Simulation summary

According to r²SCAN+rVV10, KAlTe2 (I4/mcm) has a root mean square atomic displacement (K, ∥ c, 298 K) of 0.137 Å, a root mean square atomic displacement (K, ⊥ c, 298 K) of 0.159 Å, a root mean square atomic displacement (Al, ∥ c, 298 K) of 0.101 Å, a root mean square atomic displacement (Al, ⊥ c, 298 K) of 0.123 Å, a root mean square atomic displacement (Te, ∥ c, 298 K) of 0.111 Å and a root mean square atomic displacement (Te, ⊥ c, 298 K) of 0.119 Å.
At the r2SCAN level, Ba2BiAlS5 (Cmc2_1) shows a powder SHG coefficient of 4.38 pm/V, a max. d_SHG (all polarizations parallel) of 7.20 pm/V and a Miller δ of 0.040 pm/V.
According to r2SCAN, AgMgPO4 (I-4) has a first moment of the normalized silver partial phonon density of states of 77 cm⁻¹, a first moment of the normalized magnesium partial phonon density of states of 353 cm⁻¹, a first moment of the normalized phosphorus partial phonon density of states of 632 cm⁻¹ and a first moment of the normalized oxygen partial phonon density of states of 501 cm⁻¹.
At the r2SCAN level, BaSn(SO4)2 (P-3) (remark: has imaginary modes) shows an electronic part of the relative permittivity (εel) of 2.98, a refractive index (RI) of 1.73, a refractive index anisotropy (Δn) of 0.029, a below-gap reflectance of 0.071, an αel of 18.1 Å³ per formula unit and a highest longitudinal-optic (LO) polar mode frequency of 1170 cm⁻¹.